{"formula": "amorphous SiO2 with 1.4 free OH per nm²", "case": "etch step (*O)3Si(OH) + HF(g) + H2O(g) → (*O)2SiF(OH) + *OH + H2O(g) (HF breaking the Si-O back bond, with H2O as the proton's relay), at the Si that starts bonded to O at 1.62, O at 1.64, O at 1.64 and O at 1.66 Å, whose 1.66 Å bond breaks, 1.45 nm² cell", "xc": "r²SCAN+rVV10", "remark": "not checked against measurements; one patch of a glass that a learned potential made; one site of one small amorphous model; the surface is metastable, as it has a lower form", "coadsorption energy E_coads of both reactant molecules (negative = bound) [eV]": -1.23, "ΣE(isolated products) − ΣE(isolated reactants) [eV]": -2.25, "reaction energy ΔE at the most favourable site found (isolated reactants to isolated products) [eV]": -2.32, "energy change on forming the adsorbed products from the separated reactants [eV]": -2.94, "desorption energy of the gas-phase product [eV]": 0.70}
{"formula": "H-covered Si(001)-2×1, strained by −1.5% in its plane", "case": "reaction H* + H* → H2(g) (recombinative desorption; both atoms leave one Si atom) with both atoms from the first of two neighbouring top atoms that aren't dimerised (SiH-H and SiH-H), surface cell area 2.29 nm²", "xc": "HSE06-D3(BJ)//r²SCAN+rVV10", "remark": "not checked against measurements", "reaction energy to the adsorbed products, before desorption [eV]": 1.83}
{"formula": "Zn at the Ru(0001)/Ta-terminated WC-type TaN(0001) coincidence interface", "case": "1 solute per 1.01 nm², 16:13 surface unit cell match, twist angle 13.9°, TaN strain 2.2% and 2.2%", "xc": "r²SCAN", "remark": "not checked against measurements; an idealized interface, with no sites tried inside the TaN; the host has moments that may be an artifact; the conductor would break within itself first", "free-surface segregation energy in ruthenium, solute on the Ru fracture surface, referenced to a bulk substitutional site (negative if bound) [eV]": -1.27}
{"formula": "tungsten(IV) selenide (WSe2)", "case": "PKA on the W sublattice, 2H polytype (6 Se neighbours), 150-atom box at 0 K on the r2SCAN+rVV10 lattice, knock-on aimed ~3° off one bond and away from its partner, 42° from head-on at a bonded neighbour, 47° from the c axis, clearing the Se atom 3.9 Å ahead by 1.4 Å", "xc": "r²SCAN molecular dynamics", "highest kinetic energy reached by any atom except the primary knock-on atom after a recoil of 24.8 eV [eV]": 4.6}
{"formula": "gas-phase dissociative ionization e⁻ + MoCl(NCMe)2 → MoCl(NCMe)⁺ + MeCN + 2 e⁻", "case": "NCMe: acetonitrile", "xc": "ωB97M-V//ωB97X-D3(BJ)", "remark": "not checked against measurements; unsure, as CCSD(T) disagrees", "thermodynamic threshold (T = 0 K) [eV]": 8.41}
{"formula": "clean Mo(110)", "case": "C atom (bonded to 3 C, and to Mo of the surface) of intact adsorbed (2,4-dimethylpentadienyl)(ethylcyclopentadienyl)ruthenium, areal coverage of 0.89 per square nanometer", "xc": "r²SCAN ΔSCF on r²SCAN+rVV10 geometries", "remark": "its lab check passed, but had no case like this; partly dissociated, with a bond stretched by over 18%", "C 1s BE (vs. E_F, one-point calibration to experiment) [eV]": 284.08}
{"formula": "Zn/O co-substituted wurtzite Al0.67Sc0.33N (4.17% of cation sites Zn, 4.17% of anion sites O)", "case": "σ = 0, Al30Sc16Zn2N46O2 SQS (one configuration), lowest path found for P reversal of 48 f.u., no constraint on the path", "xc": "r²SCAN+rVV10", "remark": "not checked against measurements", "polarisation switching barrier [meV per formula unit]": 65.7}
{"formula": "reactant complex of the gas-phase reaction MoH2Cp2 + Si(OCH3)(OSiH3)3 → MoH(CH3O)Cp2 + SiH(OSiH3)3", "case": "singlet; second reactant: a molecular model of a methoxy group; surface modeled: silica", "xc": "ωB97X-D3(BJ)", "S_rel (298 K, 1 bar, separated reactants as zero) [J/(mol K)]": -198.6, "Hirshfeld charge of the first reactant fragment [e]": 0.06}